DFT results

gaseous [ZnPh2]2 was studied in PBE0-D3(BJ), where its shortest Zn-C distance (centre to ligand) equals 1.921 Å, its longest Zn-C distance (centre to ligand) equals 1.938 Å, its intrinsic atomic orbital charge on the central Zn equals 1.21 e, its Bader charge on the central Zn equals 0.88 e and its distance between the two central atoms equals 3.411 Å.
Within ωB97X-D3(BJ), gaseous ZnMe(dmae)⁺ (doublet, rearranged, cation of: (2-dimethylaminoethoxo)(methyl)zinc) is found to have a shortest Zn-C distance of 1.915 Å, a Zn-O distance of 1.819 Å and a Zn-N distance of 4.645 Å.
gaseous ZnMe(iPr) was studied in PBE0-D3(BJ), where its shortest Zn-C distance (centre to ligand) equals 1.930 Å, its longest Zn-C distance (centre to ligand) equals 1.952 Å, its intrinsic atomic orbital charge on the central Zn equals 1.15 e and its Bader charge on the central Zn equals 0.80 e.
gaseous ZnEt2(SMe2)⁻ (doublet, in loosely held pieces, anion of: (dimethyl sulfide)diethylzinc) was studied in ωB97X-D3(BJ) (remark: more diffuse functions might bind the anion more; the ion is at best metastable), where its shortest Zn-C distance equals 2.024 Å and its Zn-S distance equals 4.682 Å.